DFT results

Compound  System  Theory  Remark  Stable charge state at the VBM of 4H-SiC [e]  Stable charge q for a Fermi energy at the 4H-SiC conduction-band edge [e]
Si on C's site near the interface of SiO2 on 4H-SiC(11-20)  2.0 Å into the 4H-SiC from interface 2, at a site bonded to 4 Si  HSE  one site in one model; shallow levels aren't counted; includes a wider rearrangement of the stack; its depth differs with its charge  2  0.00